Calculated properties

LiHfS2 (space group R-3m) by r²SCAN+rVV10 → width of the transparency window above the lowest plasmon 0.88 eV, width of the photon-energy range with indefinite permittivity 1.20 eV, chroma C* 35, CIE 1976 lightness (L*) 42, CIE a* 32, colour coordinate b* -15